W3MoSe8 (Imm2), +1% biaxial strain in the (001) plane by PBE+D3(BJ) → hole effective mass (harmonic mean over directions) 0.890 m₀, E_strained − E_unstrained 1.505 meV/atom, average in-plane stress (σxx + σyy)/2 (tensile > 0) 1.288 GPa
LuAlO3 (P63/mmc) by SCAN → hole effective mass (harmonic mean over directions) 1.195 m₀